Compound	Symmetry	Functional	Cr-projected spin moment magnitude from a calculation with spin-orbit coupling [μB]
PdCrSbO6	P42nm	r2SCAN+U	2.38